Calculated properties

formula & symmetry & method & result \\
\hline
tetragonal ZnBeGe2N4 & I-4 & r²SCAN & net magnetization 0.00 μB per atom \\
rhombohedral Al2(CN2)3 & R-3c & HSE06 & cell volume per atom 10.7 Å³ per atom \\
orthorhombic PdPtSb2Se2(1 1 0) surface & Pca2_1 & r2SCAN+rVV10 & work function φ 4.96 eV \\
tetragonal TiAl2Ge(1 1 0) surface & I4/mmm & LDA & γ_surf 1.46 J/m^2 \\
orthorhombic Ca2NiSi3 & Fddd & GGA-PBEsol & E_form -0.60 eV atom⁻¹ \\
tetragonal SrNdAlGeO6 & I-4 & r²SCAN & E_form -3.02 eV atom⁻¹ \\
orthorhombic K2CuVSe4(0 1 2) surface & Fddd & r²SCAN & γ_surf 0.19 J/m^2 \\
rhombohedral LiPrCo26Ni14Al4B12(0001) surface & R3m & RPBE & RPBE-calculated hydrogen adsorption energy ΔE_H* -0.60 eV \\
tetragonal Cu6Al19Se32 & P-42m & r²SCAN & cell volume per atom 23.4 Å³ per atom \\
Rb2SrB3CN2 & C2 & r2SCAN+rVV10 & ρ 2.34 g/cm³; energy relative to competing phases 86 meV per atom; cohesive energy 5.11 eV atom⁻¹ \\
monoclinic Sc2Hf3Pt3Cu2Sn5(3 0 -1) surface & C2 & r²SCAN & γ_surf 1.79 J/m^2 \\
tetragonal InNbO3 & P4mm & r2SCAN+rVV10 & bulk modulus K 55 GPa \\
trigonal Ti2Os3Si & P-3m1 & r²SCAN & cell volume per atom 13.9 Å³ per atom \\
triclinic MgFe2O3 & P-1 & r2SCAN+U & E_form -1.96 eV atom⁻¹ \\
orthorhombic RhPdZnBi & Cmcm & GGA-PBEsol & E_form -0.32 eV atom⁻¹ \\
tetragonal MgTl2SiP4 & I-42m & r²SCAN & cell volume per atom 24.0 Å³ per atom \\